{"formula": "hydroxylated (-111) surface of monoclinic HfO2 with 2.3 terminal OH/nm² and 2.3 bridging OH/nm²", "case": "loss peak (mostly the O-H stretch of hydrogen-bonded OH bonded to two Hf) in the infrared difference spectrum (after less before, reacting groups only, field normal to the surface, 20 cm-1 line width) of the step O-H* + O-Hf(OH)3* → (O)2Hf(OH)2* + H2O (earlier: HfCl4 binds at O-H and loses Cl as HCl, then H2O replaces the grafted group's Cl with OH, releasing HCl (three times)), 1.3 nm² surface cell", "xc": "r2SCAN+rVV10", "remark": "such values missed their lab check in r2SCAN+rVV10; the product may have lower forms", "harmonic vibrational frequency [cm^-1]": 3051}
{"formula": "(2×1)-reconstructed Si0.75Ge0.25(001) surface terminated with hydrogen except at the reaction site", "case": "band of the umbrella of SiH3 bonded to Si (2 modes per cell) at the reacting site after the step Si2H6(g) → SiH3* + SiH3* (at the two atoms of one dimer (bare Si and bare Si)), 2.4 nm² surface cell", "xc": "DFT (PBEsol)", "remark": "the product may have lower forms", "intensity-weighted band center in the harmonic approximation [cm^-1]": 804}
{"formula": "(101)-oriented alpha-cristobalite SiO2 with 4.9 Q3 Si-OH surface sites per nm²", "case": "band of the umbrella of CH3 bonded to Hf (one mode per cell) at the reacting site after the step O-H* + Hf(MeCp)2Me(OMe) → O-Hf(MeCp)Me(OMe)* + MeCpH, 1.6 nm² surface cell", "xc": "DFT (PBEsol)", "remark": "such values missed their lab check in r2SCAN+rVV10; the product may have lower forms", "harmonic vibrational frequency [cm^-1]": 1121}
{"formula": "otherwise H-passivated (110) surface of Si", "case": "band of the twist of SiH2 bonded to C and Ge (mixed with the rock of CH3 bonded to Si; one mode per cell) at the reacting site after the step SiH3CH3(g) → SiH2CH3* + H* (at two bonded surface atoms (bare Ge and bare Ge)), 1.3 nm² surface cell", "xc": "r2SCAN+rVV10", "remark": "the product may have lower forms", "harmonic vibrational frequency [cm^-1]": 612, "harmonic band position after H → D exchange [cm^-1]": 438}
{"formula": "β-Si3N4(0001) with 6.0 NH2 and 6.0 NH per nm²", "case": "band of the Si-N stretch of NH2 bonded to Hf and Si (one mode per cell) at the reacting site before the step N-Hf(NH2)(NEtMe)2* + NH3 → N-Hf(NH2)2(NEtMe)* + HNEtMe (earlier: Hf(NEtMe)4 binds at N-H and loses NEtMe as HNEtMe, then NH3 replaces the grafted group's NEtMe with NH2, releasing HNEtMe), 1.5 nm² cell", "xc": "rev-vdW-DF2", "remark": "such values missed their lab check in r2SCAN+rVV10", "harmonic vibrational frequency [cm^-1]": 771}
{"formula": "Si0.5Ge0.5(100), with OH on each dimer's Si and H on its Ge, on alternate sides of the row", "case": "band of the O-H stretch of OH bonded to Si (3 modes per cell) at the reacting site before the step O-H* + HfCl4 → O-HfCl3* + HCl, 1.2 nm² cell", "xc": "rev-vdW-DF2", "remark": "one random arrangement of the alloy", "intensity-weighted band center in the harmonic approximation [cm^-1]": 3664}
{"formula": "wurtzite GaN", "sg": "P63mc", "case": "Be on Ga's site next to Be on Ga's site, charge -1, Cs symmetry, local vibrational mode: the 7th highest of 9, in a phonon gap", "xc": "r2SCAN meta-GGA", "remark": "its lab check passed, but had no case like this", "harmonic frequency [cm^-1]": 453}
{"formula": "bixbyite Sc2O3", "case": "complex of a magnesium substitutional on scandium and a nitrogen substitutional on oxygen (Mg_Sc–N_O), charge +3, C1 symmetry, local vibrational mode: the 2nd highest of 2, an asymmetric O-N-O stretch", "xc": "PBEsol at r2SCAN's lattice", "remark": "its lab check passed, but had no case like this", "harmonic frequency [cm^-1]": 923}
{"formula": "ZnSe", "case": "complex of an aluminum substitutional on zinc and an interstitial hydrogen atom (Al_Zn–H_i), charge 0, C3v symmetry, local vibrational mode: the 2nd highest of 3, a bend or wag of H across its bond to Al, 2-fold degenerate", "xc": "PBEsol at r2SCAN's lattice", "ω_harm (64-site cell, 1 k-point) [cm^-1]": 766}
{"formula": "In0.5Ga0.5P(001)-(2×2):H", "case": "band of the antisymmetric deformation of CH3 bonded to Zn (2 modes per cell) at the reacting site after the step Zn(CH3)2(g) + H* → ZnCH3* + CH4(g) (at a surface P atom; with one H on each dimer), 1.3 nm² surface cell", "xc": "rev-vdW-DF2", "remark": "the product may have lower forms", "intensity-weighted band center in the harmonic approximation [cm^-1]": 1397}
{"formula": "molybdenite (MoS2)", "sg": "P63/mmc", "case": "complex of the molybdenum vacancy and an interstitial hydrogen atom (V_Mo–H_i), 2H polytype, at the measured lattice, charge -3, Cs symmetry, local vibrational mode: the highest of 3, mainly a stretch of S-H", "xc": "HSE06 hybrid DFT", "remark": "the structure may be metastable in r2SCAN", "harmonic frequency [cm^-1]": 2601}
{"formula": "bare Ru(0001)", "case": "band of the in-plane vibration of H bonded to three Ru (mixed with the up-and-down vibration of H bonded to three Ru; the higher in wavenumber of 2 such; one mode per cell) at the reacting site after the step BH3 → BH2* + H*, 1.0 nm² cell", "xc": "DFT (PBEsol)", "remark": "such values missed their lab check in r2SCAN+rVV10; the product may have lower forms", "harmonic vibrational frequency [cm^-1]": 796}
{"formula": "InGaZnO4 (amorphous, surface OH: 6.9 nm⁻²)", "case": "band of the Ga-O stretch of OH bonded to Ga (one mode per cell) at the reacting site after the step O-H* + O-AlCl2* → (O)2AlCl* + HCl (earlier: AlCl3 monomer binds at O-H and loses Cl as HCl), 1.2 nm² surface cell", "xc": "DFT (PBEsol)", "remark": "such values missed their lab check in r2SCAN+rVV10; one small patch, and a learned potential made the glass; other bonds also changed, which the equation doesn't show; the product may have lower forms", "harmonic vibrational frequency [cm^-1]": 668}
{"formula": "ZrSiO4", "sg": "I41/amd", "case": "P on Si's site next to a vacancy of Zr, charge -1, C1 symmetry, local vibrational mode: the 2nd highest of 3 found about its light atoms, mainly a stretch of Si-O, in a phonon gap", "xc": "RPBE at r2SCAN's lattice", "remark": "its lab check passed, but had no case like this", "harmonic frequency [cm^-1]": 757}
{"formula": "cubic BAs", "sg": "F-43m", "case": "complex of a beryllium substitutional on boron and an interstitial hydrogen atom (Be_B–H_i), charge 0, Cs symmetry, local vibrational mode: the highest of 5, mainly a stretch of Be-H", "xc": "HSE06 at r2SCAN's lattice", "ω_harm (64-site cell, 1 k-point) [cm^-1]": 1898}
{"formula": "half a monolayer of O in threefold-hollow sites on Mo(110), 2×1", "case": "band of the Si-O stretch of O bonded to three Mo and Si (mixed with the symmetric Mo-O stretch of O bonded to three Mo and Si; one mode per cell) at the reacting site after the step SiMe3(NMe2) → SiMe3* + NMe2*, 1.1 nm² surface cell", "xc": "DFT (PBEsol)", "remark": "such values missed their lab check in r2SCAN+rVV10; the product may have lower forms", "harmonic vibrational frequency [cm^-1]": 724}
{"formula": "ZnO", "case": "complex of a fluorine substitutional on oxygen and a sodium substitutional on zinc (F_O–Na_Zn), charge 0, Cs symmetry, local vibrational mode: the highest of 2, shared by the defect's F and Na, in a phonon gap", "xc": "PBEsol at r2SCAN's lattice", "remark": "its lab check passed, but had no case like this", "harmonic frequency [cm^-1]": 307}
{"formula": "4H-SiC", "case": "complex of a magnesium substitutional on silicon and an interstitial fluorine atom (Mg_Si–F_i), 4H polytype, charge +1, C1 but nearly Cs symmetry, local vibrational mode: the 4th highest of 5, in a phonon gap", "xc": "r2SCAN meta-GGA", "remark": "its lab check passed, but had no case like this; the ground state's spin is unsure", "harmonic frequency [cm^-1]": 668, "harmonic mode frequency ω (defect Mg as ²⁶Mg instead of ²⁴Mg) [cm^-1]": 662, "harmonic vibrational frequency with carbon-13 substituted for carbon-12 at a neighbouring site 1.46 Å from the defect's fluorine atom [cm^-1]": 660}
{"formula": "c-BN", "case": "interstitial nitrogen (N_i), charge 0, D2 but nearly D2d symmetry, local vibrational mode: the 2nd highest of 2", "xc": "RPBE at r2SCAN's lattice", "remark": "may lie within the host's longitudinal optical band", "harmonic frequency [cm^-1]": 1367}
{"formula": "GaAs", "case": "complex of an oxygen substitutional on arsenic and a zinc substitutional on gallium (O_As–Zn_Ga), charge 0, C3v symmetry, local vibrational mode: the highest of 2, 2-fold degenerate", "xc": "r2SCAN meta-GGA", "harmonic frequency [cm^-1]": 394, "ω_harm (64-site cell, 1 k-point) [cm^-1]": 397, "harmonic LVM frequency with the defect's ¹⁶O replaced by ¹⁸O [cm^-1]": 373}
{"formula": "CuAu-I ordered In0.5Ga0.5As", "sg": "P-4m2", "case": "complex of a sulfur substitutional on arsenic and the indium vacancy (S_As–V_In), In and Ga in alternate (001) planes (the real alloy is mostly random), charge -2, Cs symmetry, local vibrational mode: the only one", "xc": "RPBE at r2SCAN's lattice", "remark": "may lie within the host's longitudinal optical band", "ω_harm (64-site cell, 1 k-point) [cm^-1]": 280}
{"formula": "hydroxylated α-Al2O3(1-102), with 4.1 terminal OH and 4.1 bridging OH per nm²", "case": "band of the O-H stretch of OH bonded to Al and Hf (the higher in wavenumber of 2 such; one mode per cell) at the reacting site after the step O-H* + HfCl4 → O-HfCl3* + HCl, 1.2 nm² cell", "xc": "DFT (PBEsol)", "remark": "such values missed their lab check in r2SCAN+rVV10; the product may have lower forms", "harmonic vibrational frequency [cm^-1]": 3705}
{"formula": "diamond-cubic Ge", "sg": "Fd-3m", "case": "Al on Ge's site next to C on Ge's site, at the measured lattice, charge -1, C3v symmetry, local vibrational mode: the highest of 4, mainly a stretch of Al-C", "xc": "DFT (PBEsol)", "ω_harm (64-site cell, 1 k-point) [cm^-1]": 588}
{"formula": "cubic Y2O3", "case": "complex of a silicon substitutional on yttrium and the oxygen vacancy (Si_Y–V_O), charge +3, C1 symmetry, local vibrational mode: the 2nd highest of 4", "xc": "RPBE at r2SCAN's lattice", "remark": "its lab check passed, but had no case like this", "harmonic frequency [cm^-1]": 782}